Computed values

At the r2SCAN+rVV10//rev-vdW-DF2 level, TiBr4 adsorbed on Al-terminated γ-TiAl(110) precovered with 3.7 CH3CH(CH2)CH3 per nm² (simulation cell of 1.37 nm² in the surface plane) (remark: may include a further rebuilding of the surface; the slab's lower magnetic state isn't used; a rough estimate, and no saddle) shows an energy to press the molecule through the layer, relative to the gas of 1.07 eV.

At the r2SCAN+rVV10//rev-vdW-DF2 level, AlH3(N(CH3)3) adsorbed on Al/Ni-terminated NiAl(110) precovered with 3.0 Me-amd per nm² (1.64 nm² cell, Me-amd: N,N'-dimethylacetamidinate) (remark: a rough estimate, and no saddle) shows an energy to press the molecule through the layer, relative to the gas of 0.53 eV.

According to optB88-vdW//rev-vdW-DF2, SiH3CH3 adsorbed on Ni/Si-terminated NiSi(111) precovered with 1.9 acac per nm² (1.54 nm² cell, acac: acetylacetonate) (remark: a rough estimate, and no saddle; the path's top lies elsewhere) has an energy to press the molecule through the layer, relative to the gas of 0.39 eV.

At the rev-vdW-DF2 level, Co(CO)3(NO) adsorbed on the Cl-precovered (6.8 nm⁻²), Co/Si-terminated CoSi(100) surface (simulation cell of 1.17 nm² in the surface plane) (remark: a rough estimate, and no saddle; the path's top lies elsewhere) shows an energy to press the molecule through the layer, relative to the gas of 0.81 eV.